Calculated properties

We ran r2SCAN on an additional Na atom in organosilicate glass (SiCOH) with a 25% fraction of CH2 bridging groups (EF halfway between the valence and conduction band edges) (remark: not checked against measurements; the glass is a bond-switching model) and found that its thermodynamically stable charge state is 1 e. We ran binary-encounter-Bethe (BEB) theory on Hartree-Fock orbitals with an ωB97M-V threshold on gaseous Se(SiMe3)F (name: fluoro(trimethylsilyl)selenium) (remark: not checked against measurements) and found that its electron-impact total ionization cross section (TICS) at 70 eV is 16.2 Å², its electron-impact total ionization cross section (TICS) at 100 eV is 15.7 Å², its electron-impact total ionization cross section (TICS) at 200 eV is 12.4 Å², its electron-impact total ionization cross section (TICS) at 500 eV is 7.23 Å² and its electron-impact total ionization cross section (TICS) at 1000 eV is 4.38 Å². We ran PBE0-D3(BJ) on r2SCAN+rVV10 geometries on the reaction As-Se + H2O → As-OH + H-Se of one molecule with one As-Se bond in As2Se3 in the amorphous state (for one representative 2.5 Å As–Se bond, attacked As coordinated by 3 Se, leaving Se by 2 As, As–Se–As angle 88°) (remark: a learned potential made the glass; the attacked bond doesn't fully break) and found that its computed gamma-point energy gap of the simulation cell at the TS geometry is 2.57 eV and its computed Eg(Γ) of the product cell is 2.60 eV. We ran B3LYP-D4/C-PCM on the third transition state in the aqueous cleavage of the Si-O bond of Si(OH)3-OGa(OH)2(H2O) (a cluster model of a silicate of Ga) by HF2⁻ (3 further explicit waters, etchant at 1 mol/L, associative path; at this point: Si-O breaks) and found that its interatomic distance r(Si-O) for the bond to the departing group is 2.213 Å and its magnitude of the unstable-mode frequency is 143 cm-1. We ran HSE06 on r2SCAN geometries on a Zn atom (with a share of the trapped electrons; neighbours O at 1.97, 2.13 and 2.17 Å; nearest metal In at 2.63 Å; 1.83 Å from the defect) at an O vacancy holding one H (charge -1; as H on metal; the missing O was bonded to 2 In, 1 Ga and 1 Zn; nearest metals Zn at 1.8 Å, In at 1.8 Å, Ga at 1.9 Å, In at 2.7 Å and Ga at 3.3 Å) in a-InGaZnO4 cooled at a rate of 270 × 10¹² K/s (remark: such values missed their lab check; a learned potential made the glass; it may ionize in a larger cell; metals trap two of the electrons, and in HSE06 such forms are almost never as stable as charge +1; includes a lasting rearrangement of the glass) and found that its electric quadrupole interaction constant C_Q(⁶⁷Zn) is -17.2 MHz and its ηQ is 0.46. We ran RPBE on rescaled r2SCAN geometries on a free-standing 0.64 nm thick (100) film of TiN [Fm-3m] (3 atomic layers, with 5.6 F atoms/nm² adsorbed in an ordered layer on the top face, 300 K, current along [011]) (remark: not checked against measurements) and found that its Sharvin conductance per unit width with EF shifted by -0.2 eV is 7.40 G₀/nm, its Sharvin conductance per unit width with EF shifted by -0.1 eV is 7.26 G₀/nm, its Sharvin conductance per unit width with EF shifted by +0.1 eV is 7.61 G₀/nm and its Sharvin conductance per unit width with EF shifted by +0.2 eV is 8.96 G₀/nm. When Ge(Be) in wurtzite BeO [P63mc] (direction-averaged, defect charge +2, carrier-phonon scattering not included) is calculated with HSE06 (partly with r2SCAN force constants) + T-matrix and Boltzmann transport (remark: the same calculation in r2SCAN missed its lab check on dopants that give free carriers; the defect's scattering is probably a little low), the concentration of defects at which the phonon thermal conductivity at 300 K falls by 10% is 5.4e+18 per cm³ and the concentration of defects at which the phonon thermal conductivity at 300 K falls by 50% is 6.5e+19 per cm³. We ran r2SCAN+rVV10 on (dimethylamino)trimethylsilane adsorbed on model Ru native oxide: disordered RuO2 overlayer on Ru(0001), 3.8 OH per nm² (1.57 nm² of surface per supercell) (remark: includes a change of the surface's moments; includes a rearrangement of the surface; one patch of a glass that a learned potential made) and found that its adsorption-induced change in cell dipole moment, positive with the positive end outward is 0.87 e Å, its work-function shift on adsorption is -1.00 eV, its zero-point vibrational energy correction to E_ads is 0.12 eV and its entropy of adsorption in the harmonic approximation at 250 °C and 1 bar is -223 J/(mol K). When the reaction O-H* + MoCl5 → O-MoCl4* + HCl at a full inhibitor layer of bis(dimethylamino)dimethylsilane (bound by SiMe2(NMe2)2 + H* → SiC4H12N* + C2H7N; 3.1 per nm²), less one molecule per cell, on non-crystalline Ta2O5 with 4.7 surface OH groups per square nanometer (1.27 nm² periodic slab, gas held at 10 Pa) is calculated with transition-state theory on HSE06-D3(BJ)//r2SCAN+rVV10 (remark: not checked against measurements; an unconfirmed saddle; one patch of a glass that a learned potential made; other bonds change too; the slab has a lower form; with estimated vibrations), the log10 of the reaction probability at 400 °C is -0.5. We ran LDA on scandium and niobium co-doped tetragonal-phase ZrO2 (P42/nmc), at 3.12% and 3.12% of cation sites, respectively (0 GPa, Zr30ScNbO64 quasirandom supercell, single configuration) (remark: the same calculation in r2SCAN+rVV10 missed its lab check) and found that its one third of the trace of the static dielectric tensor at fixed strain is 41.4, its lowest eigenvalue of the clamped static dielectric tensor is 20.7, its intermediate principal value of the clamped static dielectric tensor is 51.6 and its maximum principal static dielectric constant, strain-clamped is 51.9. We ran ωB97M-V//ωB97X-D3(BJ) on the gas-phase dissociation NiH(acac)⁻ → Ni(acac) + H⁻ (acac: acetylacetonato) (remark: not checked against measurements) and found that its 0 K dissociation energy is 2.86 eV. We ran transition-state theory on HSE06-D3(BJ)//r2SCAN+rVV10 on the reaction O-H* + Si(OH)(OtBu)3 → O-Si(OtBu)3* + H2O (Si(OH)(OtBu)3 = tris(tert-butoxy)(hydroxy)silane) on SiOCH model surface of methylated a-SiO2 (2.8 Si-CH3/nm², 1.4 OH/nm²) (1.45 nm² periodic slab, gas held at 10 Pa) (remark: r2SCAN+rVV10 missed its lab check on sticking probabilities; one patch of a glass that a learned potential made; the slab may have a lower form; with estimated vibrations) and found that its decadic logarithm of the rate coefficient in s⁻¹ for reaction out of the adsorbed state at 250 °C is -4.4. We ran harmonic transition-state theory on RPBE//rev-vdW-DF2 on the reaction RuF* → Ru* + F* on Ru(0001) precovered with 9.8 NH per nm² (slab area 1.02 × 10⁻¹⁴ cm² per cell) (remark: the layer rearranges into a higher form than its reference, and a lower one may exist; the barrier may be too high, as the path starts above the reactants' lowest state) and found that its 300 °C reverse rate constant per site at unit coverages, log10(k/s⁻¹) is 6.3. When the gas-phase reaction LaH3 → LaH2 + H is calculated with ωB97M-V//PBE0-D3(BJ) (remark: not checked against measurements), the BDE at 298 K is 298.8 kJ/mol, the ΔG (298 K, 1 bar) is 266 kJ/mol, the ΔG (500 K, 1 bar) is 244 kJ/mol and the ΔG (700 K, 1 bar) is 221 kJ/mol. When the decomposition of surface-bound CH3C(O)2CHC(CH)O to surface-bound CH3C(O)2CHC(C)O and hydrogen adatom on Mo(110) is calculated with RPBE//rev-vdW-DF2, the activation energy from the adsorbed reactant is 1.00 eV. We ran HSE06 on the B(C)–B(Si) complex in 4H-SiC [P63mc] (global-minimum configuration found for each charge state) (remark: the pair may not be bound; not checked against measurements) and found that its double acceptor level (2−/−) above Ev is 1.79 eV, its pressure coefficient of the (-1/-2) transition level relative to the valence band maximum is 3 meV/GPa and its pressure coefficient of EC − ε(-1/-2) is 0 meV/GPa.